We ran r²SCAN+rVV10 on a neutral Cd atom on In's site in clean InP(001)-2×4 with mixed dimers (2.77 nm² cell) and found that its mean Cd–host bond length ⟨d⟩ at a site in the outermost atomic layer is 2.76 Å, its mean length of the Cd atom's bonds to the host (in the second atomic layer (a fourfold site next to one cation)) is 2.55 Å, its mean length of the Cd atom's bonds to the host (in the second atomic layer (a fourfold site next to two cations)) is 2.71 Å, its mean length of the Cd atom's bonds to the host (in the second atomic layer (a threefold site next to one cation)) is 2.64 Å, its mean Cd-host bond length, fourth atomic layer is 2.59 Å and its d_avg of the Cd–host bonds with Cd in atomic layer 6 is 2.56 Å.